Computed values

[DFT-r2SCAN] rhombohedral Ir2LaRh in No. 166 (remark: metallic, and in good metals electrons carry most of the heat): Pugh ratio (K/G) = 3.15, longitudinal acoustic velocity = 4.36 km s⁻¹, shear wave velocity = 2.06 km s⁻¹, average elastic wave velocity v_m = 2.32 km s⁻¹, Debye temperature (Θ_D) = 262 K, minimum lattice thermal conductivity κ_min = 0.68 W m⁻¹ K⁻¹
[DFT-r2SCAN] trigonal P2Rh2Sr in No. 154: Pugh ratio (K/G) = 2.25, longitudinal acoustic velocity = 5.55 km s⁻¹, shear wave velocity = 2.93 km s⁻¹, average elastic wave velocity v_m = 3.28 km s⁻¹, Debye temperature (Θ_D) = 370 K, minimum lattice thermal conductivity κ_min = 0.91 W m⁻¹ K⁻¹
[r2SCAN+rVV10] monoclinic Ca5MgSe6 in No. 12: Pugh ratio (K/G) = 1.49, longitudinal acoustic velocity = 5.21 km s⁻¹, shear wave velocity = 3.10 km s⁻¹, average elastic wave velocity v_m = 3.43 km s⁻¹, Debye temperature (Θ_D) = 350 K, minimum lattice thermal conductivity κ_min = 0.75 W m⁻¹ K⁻¹
[r2SCAN+rVV10] triclinic C4H12BN in No. 2: Pugh ratio (K/G) = 1.91, longitudinal acoustic velocity = 4.23 km s⁻¹, shear wave velocity = 2.35 km s⁻¹, average elastic wave velocity v_m = 2.62 km s⁻¹, Debye temperature (Θ_D) = 404 K, minimum lattice thermal conductivity κ_min = 1.3 W m⁻¹ K⁻¹
[DFT-r2SCAN] tetragonal Al4Co2Fe in No. 139 (remark: metallic, and in good metals electrons carry most of the heat): Pugh ratio (K/G) = 1.30, longitudinal acoustic velocity = 7.25 km s⁻¹, shear wave velocity = 4.46 km s⁻¹, average elastic wave velocity v_m = 4.93 km s⁻¹, Debye temperature (Θ_D) = 623 K, minimum lattice thermal conductivity κ_min = 1.6 W m⁻¹ K⁻¹
[r2SCAN+rVV10] orthorhombic CsHgPrSe3 in No. 63: Pugh ratio (K/G) = 1.59, longitudinal acoustic velocity = 2.80 km s⁻¹, shear wave velocity = 1.64 km s⁻¹, average elastic wave velocity v_m = 1.81 km s⁻¹, Debye temperature (Θ_D) = 169 K, minimum lattice thermal conductivity κ_min = 0.33 W m⁻¹ K⁻¹
[r2SCAN+rVV10] trigonal As2Mg2Sr in No. 164: Pugh ratio (K/G) = 1.32, longitudinal acoustic velocity = 5.30 km s⁻¹, shear wave velocity = 3.26 km s⁻¹, average elastic wave velocity v_m = 3.59 km s⁻¹, Debye temperature (Θ_D) = 367 K, minimum lattice thermal conductivity κ_min = 0.77 W m⁻¹ K⁻¹
[r2SCAN+rVV10] cubic In8N7Sr19 in No. 225 (remark: metallic, and in good metals electrons carry most of the heat): Pugh ratio (K/G) = 1.55, longitudinal acoustic velocity = 4.05 km s⁻¹, shear wave velocity = 2.38 km s⁻¹, average elastic wave velocity v_m = 2.64 km s⁻¹, Debye temperature (Θ_D) = 260 K, minimum lattice thermal conductivity κ_min = 0.54 W m⁻¹ K⁻¹
[DFT-r2SCAN] Mg3WO6 in P21/c: Pugh ratio (K/G) = 1.74, longitudinal acoustic velocity = 6.91 km s⁻¹, shear wave velocity = 3.94 km s⁻¹, average elastic wave velocity v_m = 4.38 km s⁻¹, Debye temperature (Θ_D) = 601 K, minimum lattice thermal conductivity κ_min = 1.8 W m⁻¹ K⁻¹
[DFT-r2SCAN] hexagonal Au3LiSn4 in No. 186 (remark: metallic, and in good metals electrons carry most of the heat): Pugh ratio (K/G) = 3.15, longitudinal acoustic velocity = 3.25 km s⁻¹, shear wave velocity = 1.54 km s⁻¹, average elastic wave velocity v_m = 1.73 km s⁻¹, Debye temperature (Θ_D) = 181 K, minimum lattice thermal conductivity κ_min = 0.44 W m⁻¹ K⁻¹
[DFT-r2SCAN] Na2CoSe2 in Ibam: Pugh ratio (K/G) = 2.38, longitudinal acoustic velocity = 3.58 km s⁻¹, shear wave velocity = 1.86 km s⁻¹, average elastic wave velocity v_m = 2.08 km s⁻¹, Debye temperature (Θ_D) = 218 K, minimum lattice thermal conductivity κ_min = 0.50 W m⁻¹ K⁻¹
[DFT-r2SCAN] monoclinic AlLa2N3 in No. 15: Pugh ratio (K/G) = 2.03, longitudinal acoustic velocity = 5.96 km s⁻¹, shear wave velocity = 3.25 km s⁻¹, average elastic wave velocity v_m = 3.62 km s⁻¹, Debye temperature (Θ_D) = 434 K, minimum lattice thermal conductivity κ_min = 1.1 W m⁻¹ K⁻¹
[DFT-r2SCAN] La2Pd6As in R-3m (remark: metallic, and in good metals electrons carry most of the heat): Pugh ratio (K/G) = 3.88, longitudinal acoustic velocity = 4.11 km s⁻¹, shear wave velocity = 1.80 km s⁻¹, average elastic wave velocity v_m = 2.03 km s⁻¹, Debye temperature (Θ_D) = 227 K, minimum lattice thermal conductivity κ_min = 0.60 W m⁻¹ K⁻¹
[DFT-r2SCAN] cubic Au6Ba12Sn in No. 204 (remark: metallic, and in good metals electrons carry most of the heat): Pugh ratio (K/G) = 2.17, longitudinal acoustic velocity = 2.16 km s⁻¹, shear wave velocity = 1.15 km s⁻¹, average elastic wave velocity v_m = 1.29 km s⁻¹, Debye temperature (Θ_D) = 111 K, minimum lattice thermal conductivity κ_min = 0.21 W m⁻¹ K⁻¹
[r2SCAN+rVV10] Ba5Te4S in Immm: Pugh ratio (K/G) = 1.73, longitudinal acoustic velocity = 3.49 km s⁻¹, shear wave velocity = 1.99 km s⁻¹, average elastic wave velocity v_m = 2.21 km s⁻¹, Debye temperature (Θ_D) = 191 K, minimum lattice thermal conductivity κ_min = 0.35 W m⁻¹ K⁻¹
[DFT-r2SCAN] triclinic Al2Ga3Mg2 in No. 2 (remark: metallic, and in good metals electrons carry most of the heat): Pugh ratio (K/G) = 4.60, longitudinal acoustic velocity = 4.36 km s⁻¹, shear wave velocity = 1.79 km s⁻¹, average elastic wave velocity v_m = 2.03 km s⁻¹, Debye temperature (Θ_D) = 230 K, minimum lattice thermal conductivity κ_min = 0.64 W m⁻¹ K⁻¹
[r2SCAN+rVV10] trigonal Bi8Se7 in No. 164 (remark: metallic, and in good metals electrons carry most of the heat): Pugh ratio (K/G) = 1.94, longitudinal acoustic velocity = 2.76 km s⁻¹, shear wave velocity = 1.53 km s⁻¹, average elastic wave velocity v_m = 1.70 km s⁻¹, Debye temperature (Θ_D) = 162 K, minimum lattice thermal conductivity κ_min = 0.33 W m⁻¹ K⁻¹
[r2SCAN+U] triclinic GeO6V2 in No. 2: Pugh ratio (K/G) = 2.21, longitudinal acoustic velocity = 7.14 km s⁻¹, shear wave velocity = 3.79 km s⁻¹, average elastic wave velocity v_m = 4.24 km s⁻¹, Debye temperature (Θ_D) = 579 K, minimum lattice thermal conductivity κ_min = 1.7 W m⁻¹ K⁻¹
[DFT-r2SCAN] hexagonal DyMn6Sn6 in No. 191 (remark: metallic, and in good metals electrons carry most of the heat): Pugh ratio (K/G) = 1.31, longitudinal acoustic velocity = 4.05 km s⁻¹, shear wave velocity = 2.49 km s⁻¹, average elastic wave velocity v_m = 2.75 km s⁻¹, Debye temperature (Θ_D) = 306 K, minimum lattice thermal conductivity κ_min = 0.70 W m⁻¹ K⁻¹
[DFT-r2SCAN] orthorhombic AuCaLaPt in No. 38 (remark: metallic, and in good metals electrons carry most of the heat): Pugh ratio (K/G) = 2.86, longitudinal acoustic velocity = 3.32 km s⁻¹, shear wave velocity = 1.62 km s⁻¹, average elastic wave velocity v_m = 1.82 km s⁻¹, Debye temperature (Θ_D) = 185 K, minimum lattice thermal conductivity κ_min = 0.42 W m⁻¹ K⁻¹
[DFT-r2SCAN] tetragonal Ag9Au2Sn in No. 123 (remark: metallic, and in good metals electrons carry most of the heat): Pugh ratio (K/G) = 4.18, longitudinal acoustic velocity = 3.45 km s⁻¹, shear wave velocity = 1.47 km s⁻¹, average elastic wave velocity v_m = 1.66 km s⁻¹, Debye temperature (Θ_D) = 189 K, minimum lattice thermal conductivity κ_min = 0.52 W m⁻¹ K⁻¹
[r2SCAN+rVV10] C6H4AgN3O3 in P-1: Pugh ratio (K/G) = 2.04, longitudinal acoustic velocity = 4.14 km s⁻¹, shear wave velocity = 2.26 km s⁻¹, average elastic wave velocity v_m = 2.52 km s⁻¹, Debye temperature (Θ_D) = 352 K, minimum lattice thermal conductivity κ_min = 1.1 W m⁻¹ K⁻¹
[DFT-r2SCAN] orthorhombic calcium fluoride (CaF2) in No. 62: Pugh ratio (K/G) = 2.36, longitudinal acoustic velocity = 6.16 km s⁻¹, shear wave velocity = 3.21 km s⁻¹, average elastic wave velocity v_m = 3.59 km s⁻¹, Debye temperature (Θ_D) = 463 K, minimum lattice thermal conductivity κ_min = 1.3 W m⁻¹ K⁻¹ [expt.: CaF2 (Fm-3m): longitudinal speed of sound 6.679 km/s (295.5 K, Hill average of single-crystal constants), transverse speed of sound 3760 m/s; CaF2 (fluorite, Fm-3m): Debye temperature 470 K]
[DFT-r2SCAN] tetragonal Cu4S4Zr in No. 121: Pugh ratio (K/G) = 2.26, longitudinal acoustic velocity = 5.18 km s⁻¹, shear wave velocity = 2.73 km s⁻¹, average elastic wave velocity v_m = 3.05 km s⁻¹, Debye temperature (Θ_D) = 345 K, minimum lattice thermal conductivity κ_min = 0.85 W m⁻¹ K⁻¹
[DFT-r2SCAN] tetragonal Ag2MgSc2 in No. 127 (remark: metallic, and in good metals electrons carry most of the heat): Pugh ratio (K/G) = 3.53, longitudinal acoustic velocity = 4.44 km s⁻¹, shear wave velocity = 2.01 km s⁻¹, average elastic wave velocity v_m = 2.27 km s⁻¹, Debye temperature (Θ_D) = 245 K, minimum lattice thermal conductivity κ_min = 0.62 W m⁻¹ K⁻¹
[DFT-r2SCAN] cubic Na15Sn4 in No. 220 (remark: metallic, and in good metals electrons carry most of the heat): Pugh ratio (K/G) = 1.83, longitudinal acoustic velocity = 3.39 km s⁻¹, shear wave velocity = 1.90 km s⁻¹, average elastic wave velocity v_m = 2.12 km s⁻¹, Debye temperature (Θ_D) = 205 K, minimum lattice thermal conductivity κ_min = 0.42 W m⁻¹ K⁻¹
[DFT-r2SCAN] La3Mg3PdAu2 in P-62m (remark: metallic, and in good metals electrons carry most of the heat): Pugh ratio (K/G) = 3.28, longitudinal acoustic velocity = 3.46 km s⁻¹, shear wave velocity = 1.61 km s⁻¹, average elastic wave velocity v_m = 1.81 km s⁻¹, Debye temperature (Θ_D) = 185 K, minimum lattice thermal conductivity κ_min = 0.43 W m⁻¹ K⁻¹
[DFT-r2SCAN] orthorhombic In3Ir2Y2Zr in No. 38 (remark: metallic, and in good metals electrons carry most of the heat): Pugh ratio (K/G) = 2.46, longitudinal acoustic velocity = 4.06 km s⁻¹, shear wave velocity = 2.08 km s⁻¹, average elastic wave velocity v_m = 2.33 km s⁻¹, Debye temperature (Θ_D) = 248 K, minimum lattice thermal conductivity κ_min = 0.58 W m⁻¹ K⁻¹
[DFT-r2SCAN] Pt12In3Ga in P4/mmm (remark: metallic, and in good metals electrons carry most of the heat): Pugh ratio (K/G) = 3.26, longitudinal acoustic velocity = 4.19 km s⁻¹, shear wave velocity = 1.95 km s⁻¹, average elastic wave velocity v_m = 2.20 km s⁻¹, Debye temperature (Θ_D) = 261 K, minimum lattice thermal conductivity κ_min = 0.71 W m⁻¹ K⁻¹
[DFT-r2SCAN] rhombohedral AgFO2Sr2 in No. 166: Pugh ratio (K/G) = 3.87, longitudinal acoustic velocity = 4.10 km s⁻¹, shear wave velocity = 1.80 km s⁻¹, average elastic wave velocity v_m = 2.03 km s⁻¹, Debye temperature (Θ_D) = 225 K, minimum lattice thermal conductivity κ_min = 0.60 W m⁻¹ K⁻¹
[DFT-r2SCAN] orthorhombic NbNiV in No. 38 (remark: metallic, and in good metals electrons carry most of the heat): Pugh ratio (K/G) = 2.47, longitudinal acoustic velocity = 6.29 km s⁻¹, shear wave velocity = 3.23 km s⁻¹, average elastic wave velocity v_m = 3.61 km s⁻¹, Debye temperature (Θ_D) = 448 K, minimum lattice thermal conductivity κ_min = 1.2 W m⁻¹ K⁻¹
[r2SCAN+U] triclinic NdO3V in No. 2: Pugh ratio (K/G) = 2.16, longitudinal acoustic velocity = 6.65 km s⁻¹, shear wave velocity = 3.56 km s⁻¹, average elastic wave velocity v_m = 3.97 km s⁻¹, Debye temperature (Θ_D) = 518 K, minimum lattice thermal conductivity κ_min = 1.5 W m⁻¹ K⁻¹